Simulation summary

W + Re system (two neutral atoms in free space), lowest-energy state found, with respect to the isolated atoms / scalar-relativistic r2SCAN (remark: not checked against measurements) / pair potential V(r) at r = 0.45 Å: 7329.6 eV / pair potential V(r) at r = 0.5 Å: 5150.5 eV / pair potential V(r) at r = 0.6 Å: 2599.3 eV / pair potential V(r) at r = 0.7 Å: 1402.4 eV / pair potential V(r) at r = 0.8 Å: 791.1 eV / pair potential V(r) at r = 0.9 Å: 457.5 eV
fluorinated (10-10) facet of wurtzite-phase ZnO carrying 11.9 F per square nanometre, ligand transfer F* + Hhfac → hfac* + HF, which hands hfac to a top Zn atom (originally bonded to 4 F and 1 O), in-plane supercell area: 1.34 nm2 / HSE06-D3(BJ)//r2SCAN+rVV10 (remark: not checked against measurements; the surface is metastable, as it has a lower form) / pre-reaction adsorption energy, negative for a bound state: -0.69 eV / reaction energy at infinite separation of both reactants and products: -0.26 eV / reaction energy before product desorption, relative to the separated reactants: -0.51 eV / reaction energy of the product desorption step: 0.25 eV